When Sr2CoNbO6 (space group Fm-3m) is calculated with WC (remark: doubtful), the conduction-band effective mass is 0.51 mₑ.
When BaAgSeF (space group P4/nmm, No. 129) is calculated with GGA-PBEsol, the conduction-band effective mass is 0.28 mₑ.
When O1-NiO2 (space group P-3m1, No. 164) (+1.6% [1-100] uniaxial strain) is calculated with rVV10 (remark: doubtful: it relaxed to a cell whose proportions differ from the given one's by over 8%), the conduction-band effective mass is 0.74 mₑ.
When CH3Cl (space group P21/c, No. 14) is calculated with rVV10 (remark: doubtful: the cells may differ in a second way, such as a distortion that only some of them made, so their differences needn't come from the stated change), the conduction-band effective mass is 2.07 mₑ.
When ilmenite-type ZnSnO3 (-2% [0001] uniaxial strain) is calculated with PBEsol+D3, the conduction-band effective mass is 0.18 mₑ.
We ran HSE on Li3GaN2 (space group Ia-3, No. 206) (-3% biaxial strain in (110), no Poisson relaxation) and found that its conduction-band effective mass is 0.37 mₑ.
When YAgSe2 (space group R-3m, No. 166) (lattice fixed to that of ScAgSe2) is calculated with rVV10, the conduction-band effective mass is 0.70 mₑ.
We ran HSE on CoAu3C6N6 (space group P-31m) and found that its conduction-band effective mass is 0.92 mₑ.
We ran r2SCAN+D3(BJ) on C6F4I2 (space group P21/c, No. 14) (+2% biaxial strain in (001), no Poisson relaxation) and found that its conduction-band effective mass is 0.79 mₑ.
We ran r²SCAN on Ag5Se2Cl (space group C2/m, No. 12) and found that its conduction-band effective mass is 0.24 mₑ.
We ran rVV10 on C5H9I4Hg2NO2 (space group P1, No. 1) (remark: doubtful) and found that its conduction-band effective mass is 0.74 mₑ.
When high-temperature hexagonal BaAl2O4 ((0001)-plane biaxial strain: -2.4%) is calculated with r²SCAN, the conduction-band effective mass is 0.46 mₑ.
We ran r2SCAN+D4 on In6TeSe2S3 (space group P3m1, No. 156) and found that its conduction-band effective mass is 0.15 mₑ.
When Zn2Cd3SeTe4 (space group Cm) is calculated with r²SCAN, the conduction-band effective mass is 0.10 mₑ.
We ran mTASK on SrBa2Te3 (space group P-3m1, No. 164) and found that its conduction-band effective mass is 0.39 mₑ.
We ran optB88-vdW on MgIn2HfO6 (space group R-3, No. 148) (-1% [1-100] uniaxial strain) and found that its conduction-band effective mass is 0.34 mₑ.
When ScGa2BN4 (space group R3m, No. 160) (lattice fixed to that of ScAl2BN4) is calculated with rev-vdW-DF2 (remark: doubtful), the conduction-band effective mass is 0.29 mₑ.
When Bi2SSe2 (space group C2/m, No. 12) (external pressure of 0.5 GPa) is calculated with DFT-LDA, the conduction-band effective mass is 0.18 mₑ.
We ran DFT-LDA on Mg2LuBiO6 (space group R3, No. 146) and found that its conduction-band effective mass is 0.41 mₑ.
When SbSe2 (space group C2/m) (+1% biaxial strain in the (001) plane) is calculated with DFT-LDA (remark: doubtful), the conduction-band effective mass is 0.21 mₑ.
We ran MN15-L on NaMgSbI6 (space group P312, No. 149) and found that its conduction-band effective mass is 0.79 mₑ.
We ran rSCAN on KAu2PSe4 (space group I222, No. 23) and found that its conduction-band effective mass is 0.77 mₑ.
When C7H5BrS2 (space group P21, No. 4) is calculated with r²SCAN (remark: doubtful), the conduction-band effective mass is 3.40 mₑ.
When CdSc2O4 (space group Fd-3m, No. 227) (external pressure of 4 GPa) is calculated with HLE17, the conduction-band effective mass is 0.48 mₑ.
We ran DFT-LDA on H2Ca2O3 (space group P-3m1, No. 164) and found that its conduction-band effective mass is 0.50 mₑ.
When Al4GaNP4 (space group Imm2) is calculated with TASK (remark: doubtful: the differences between the cells may be largely numerical noise or rounding), the conduction-band effective mass is 0.30 mₑ.
We ran r²SCAN on SrGeN2O8 (space group C2/m, No. 12) and found that its conduction-band effective mass is 0.65 mₑ.
We ran HSEsol on C4H8N10O8 (space group P-1, No. 2) (external pressure of 6 GPa) (remark: doubtful) and found that its conduction-band effective mass is 3.39 mₑ.
We ran GGA-PBEsol on TiSn3S7Se (space group R3m) (-2% uniaxial strain along [0001]) (remark: doubtful: the gap is so narrow that the bands may be inverted) and found that its conduction-band effective mass is 0.66 mₑ.
When InAsSSe2 (space group P3m1, No. 156) is calculated with rev-vdW-DF2, the conduction-band effective mass is 0.19 mₑ.
We ran HSEsol on CAl4Br6O (space group R3m, No. 160) and found that its conduction-band effective mass is 0.75 mₑ.
When SrBiSbB2O7 (space group R3) is calculated with HSE, the conduction-band effective mass is 0.58 mₑ.